DFT results

At the transition-state theory on optB88-vdW//r2SCAN+rVV10 level, bis(cyclopentadienyl)ruthenium adsorbed on a full inhibitor layer of butylphosphonic acid (bound by BuPO3H2 + OH* → PC4H10O3* + H2O; 3.4 per nm²), less one molecule per cell, on amorphous SiO2 with 4.1 OH per nm² (1.45 nm² cell, gas at 10 Pa) (remark: not checked against measurements; one patch of a glass that a learned potential made; the slab has a lower form; with estimated vibrations) shows a log10 θeq of the intact molecule at 250 °C, neglecting reactions of -1.0. At the scalar-relativistic r2SCAN level, a single gas-phase pair of neutral Br and Te atoms (lowest-energy spin-unrestricted solution found) shows a ⟨S²⟩ value at R = 1.3 Å of 0.76, a ⟨S²⟩ value at R = 1.4 Å of 0.76, a ⟨S²⟩ value at R = 1.5 Å of 0.76, a ⟨S²⟩ value at R = 1.6 Å of 0.76, a ⟨S²⟩ value at R = 1.8 Å of 0.76 and a ⟨S²⟩ value at R = 2 Å of 0.76. At the ωB97M-V/SMD//B3LYP-D4 level, H3O⁺-mediated Ge–O bond hydrolysis in GeCl(OH)2–OGeH3 (GeO2 cluster model) in aqueous solution (3 additional explicit H₂O, etchant at 1 mol L⁻¹, associative reaction path) (remark: this method missed its lab check) shows a Δ‡G at 25 °C (greatest increase from the reactants or any preceding local minimum) of 52.4 kJ/mol, a log10(k_Eyring/s⁻¹) per bond at 25 °C with 1 mol/L etchant of 3.6 and a log k2 (Eyring, per bond, k2 in M⁻¹ s⁻¹, 25 °C, infinite dilution) of 3.6. According to r²SCAN, the V_O-V_O associate in IGZO (P2/m) (Ga and Zn ordered in rows, charge 0, on the O site with 2 Ga at 1.88 to 2.15 Å and 2 Zn at 1.97 Å, atom: O with 2 Ga at 1.92 to 1.95 Å and 2 Zn at 2.03 to 2.25 Å, 2.6 Å from the defect) (remark: the vacancy's electrons may be shared out unevenly) has an O Bader charge q (ground state) of -1.29 e and a Δq_Bader(O) relative to the pristine bulk of 0.01 e. According to RPBE//rev-vdW-DF2, N(CH3)2 adsorbed on Si-terminated tetragonal MoSi2(112) (surface cell area 1.24 nm²) (remark: not checked against measurements; the surface itself rearranges; a forced packing, past saturation) has an E_f/adsorbate (mean) at 7.3 per nm², gas references CH4, NH3 and H2 of 3.46 eV. At the rev-vdW-DF2 on r2SCAN+rVV10 geometries level, the reaction Al-N + HBr → Al-Br + H-N of one molecule with one Al-N bond in non-crystalline AlN (lowest of all such bonds tested) (remark: the same calculation in r2SCAN+rVV10 missed its lab check on reaction energies; a learned potential made the glass; the search is unsure in glasses with a metal; the attacked bond doesn't fully break) shows a ΔE_rxn (vs. free molecule + empty glass, negative = favourable) of -0.66 eV. At the r2SCAN+rVV10 level, the polar Pca2₁ phase of Hf0.5Zr0.5O2 with 3.12 cat.% Ti (no applied stress, one quasirandom Zr16Hf15TiO64 supercell, single-domain homogeneous reversal by way of the T phase (P4_2/nmc)) (remark: this method missed its lab check; real films switch at far lower fields) shows a homogeneous-switching coercive field from the path's steepest slope, forward of 13.9 MV/cm and a theoretical intrinsic coercivity from the steepest slope of the polarization-reversal path, backward of 13.6 MV/cm. At the optB88-vdW on rev-vdW-DF2 geometries level, an ordered monolayer of the phosphonic acid C8H19O3P (R-PO(OH)2 → RPO3H* + ½ H2, R = octyl) on pristine (100) facet of Cu (areal density 3.94 nm⁻², 1-molecule supercell) (remark: not checked against measurements; noisy by about 0.05 eV) shows a work function of the unfunctionalized surface of 4.88 eV. At the transition-state theory on ωB97M-V//PBE0-D3(BJ) level, the gas-phase reaction Zr(OiPr)4 + HF → ZrF(OiPr)3 + iPrOH (remark: not checked against measurements; the reactants first form a complex; the barrier from the reactants' complex may be much higher) shows a log10(k_obs/s⁻¹) under pseudo-first-order conditions, 100 Pa co-reactant, 200 °C of 6.4, a log10(k_obs/s⁻¹) under pseudo-first-order conditions, 100 Pa co-reactant, 300 °C of 5.5 and a log10(k_obs/s⁻¹) under pseudo-first-order conditions, 100 Pa co-reactant, 400 °C of 4.9. According to HSE06, Si_N in gallium(III) nitride (charge 0, spin 1/2, about C1 symmetry, nucleus: N with 4 Ga at 1.93 to 1.97 Å, 3.26 Å from the atom with the most spin) has a nitrogen-14 hyperfine interaction tensor eigenvalue closest to zero of 8.03 MHz, a ¹⁴N HFC principal value Aii (second largest in magnitude) of 8.09 MHz, a ¹⁴N HFC tensor principal value of greatest magnitude of 19.7 MHz and a core polarisation term of the ¹⁴N isotropic HFCC of -3.74 MHz. According to HSE06 on r2SCAN+rVV10 geometries, germanium-doped wurtzite Al0.67Sc0.33N (6.25% of the cation sites) with 2.08% compensating cation vacancies (zero stress, one Al28Sc16Ge3N48 special quasirandom structure (SQS)) (remark: this method missed its lab check) has a calculated band gap (counting any defect levels) of 3.8 eV. At the B2GP-PLYP-D3(BJ)//ωB97X-D3(BJ) level, the gas-phase dissociation SiMe(OMe)3 → SiMe(OMe)2 + OCH3 (remark: not checked against measurements) shows a BDE(0 K) of 5.24 eV. According to r2SCAN+rVV10, tetragonal (P42/nmc) HfO2 with Al on 3.12% of the cation sites and Ta on 3.12% of the cation sites (stress-free, one quasi-random Hf30AlTaO64 cell) (remark: the tetragonal cell is distorted, and is tetragonal only on average) has an average Bader charge of Al of 2.59 e, an average Bader charge of Hf of 2.74 e, an average Bader charge of Ta of 3.03 e and an average Bader charge of O of -1.37 e. At the r2SCAN+rVV10 level, bis(ethylbenzene)molybdenum adsorbed on a full inhibitor layer of butylphosphonic acid (bound by BuPO3H2 → PC4H10O3* + ½ H2; 5.6 per nm²) on clean TiN(100) surface (1.78 nm² supercell) shows a shortest intermolecular H···H contact (molecule to inhibitor) of 2.23 Å, a height of the precursor Mo atom above the topmost heavy atom of the undisturbed layer of 4.4 Å and a total Bader charge of the adsorbed molecule of 0.07 e. According to r2SCAN+rVV10, a free-standing (100) film of 6 cation layers cut from θ (C2/m) Al2O3 (indexed on a 11.8 × 2.9 × 5.6 Å cell, 2×1 cell, with 2 HCl taken up on each face per 33 Å² cell) (remark: not checked against measurements; some molecules are loosely bound and turn easily; sensitive to the arrangement of H; the k-mesh can miss a band edge) has an EA (bulk band edge, mean of both faces) of 3.45 eV. At the r2SCAN+rVV10//rev-vdW-DF2 level, the cleavage of Si(CH3)(OC(CH3)(CHC(CH3)(O))) adsorbed on Co(0001) into surface-bound SiOC(CH3)(CHC(CH3)(O)) and CH3 fragments (remark: not checked against measurements) shows a ΔE_rxn (species adsorbed separately) of 0.80 eV.